Calculated properties

Task: estimate the r2SCAN+U result for V<sub>2</sub>NiO<sub>6</sub> (C2/m) (remark: without LO-TO splitting).
Answer: top zone-centre optical mode 944 cm-1

Task: estimate the r2SCAN0 result for Ba<sub>2</sub>K<sub>2</sub>TeO<sub>6</sub> (C2/c) (remark: without LO-TO splitting).
Answer: top zone-centre optical mode 670 cm-1